Computed values

stepped Ag(100) surface with a single Ir adatom at a close-packed step by transition-state theory on PBEsol with r2SCAN+rVV10's prefactor (remark: the same calculation in r2SCAN+rVV10 missed its lab check on barriers; the adatom is metastable, as it's lower once it enters or rearranges the surface; the prefactor is assumed, and may be tenfold off) -> per-path rate constant for interlayer exchange down the step at 25 °C 7.6e+06 s⁻¹, per-path rate constant for interlayer exchange down the step at 100 °C 1e+08 s⁻¹, per-path rate constant for interlayer exchange down the step at 250 °C 2.1e+09 s⁻¹, per-path rate constant for interlayer exchange down the step at 400 °C 1.1e+10 s⁻¹